Simulation summary

Crystal; Symmetry; System; Method; Result
ZrTe; P-6m2; +2.4% uniaxial strain along [11-20]; r2SCAN-L; "density of states within about 0.2 eV of the Fermi level 0.160 states/eV per atom; mean Fermi velocity 2.833 10⁵ m/s; energy relative to the unstrained cell 3.640 meV/atom; uniaxial stress, positive in tension 2.083 GPa"
Al4CoRu3; Cmmm; -; DFT-PBEsol; density of states within about 0.2 eV of the Fermi level 0.707 states/eV per atom
Cu4Rh5; I4/mmm; -; N12; density of states within about 0.2 eV of the Fermi level 1.605 states/eV per atom
GaPdRhNi; F-43m; +1% biaxial strain in the (001) plane; TM; "density of states within about 0.2 eV of the Fermi level 0.971 states/eV per atom; mean Fermi velocity 1.886 10⁵ m/s; spin polarisation near the Fermi level -75.21 %; largest spin moment on one atom 0.716 μB"